Simulation summary

[HSE06] AlIn3SbP2As (Ima2, no. 46), +2% biaxial strain in the (001) plane, other dimensions held: theoretical smallest direct gap = 0.618 eV, energy relative to the unstrained cell = 9.056 meV/atom, mean in-plane stress, positive in tension = 2.605 GPa
[evGW0@PBEsol] Al2GeSe (I-42d, no. 122), at 4 GPa: theoretical smallest direct gap = 1.902 eV
[HSEsol] InAl4AsSb4 (I-4), at 1 GPa: theoretical smallest direct gap = 1.933 eV, hole mass (harmonic mean over directions) = 0.196 m_e
[SCAN] Hg2Cd2MgSe5 (I-4m2, no. 119): theoretical smallest direct gap = 0.340 eV
[optB88-vdW] Y2Si2O7 (Fd-3m, no. 227): theoretical smallest direct gap = 5.066 eV
[GW (G0W0 from PBE)] ZrGeO4 (I-4m2): theoretical smallest direct gap = 5.428 eV
[DD-RSH-CAM] HfLa2SrO6 (R-3, no. 148): theoretical smallest direct gap = 6.937 eV
[WC] NbGaCa2O6 (I4/m, no. 87), on the lattice of Sr2GaNbO6: theoretical smallest direct gap = 3.516 eV
[vdW-DF2] HfSeI2 (R3m, no. 160): theoretical smallest direct gap = 1.511 eV
[MS0] BAsH5Br (Cmc21, no. 36): theoretical smallest direct gap = 5.503 eV
[r²SCAN] InScSi2O7 (Imma, no. 74), -3% biaxial strain in the (001) plane: theoretical smallest direct gap = 4.104 eV
[PBEsol] MgSr4O5 (I4/mmm, no. 139): theoretical smallest direct gap = 3.092 eV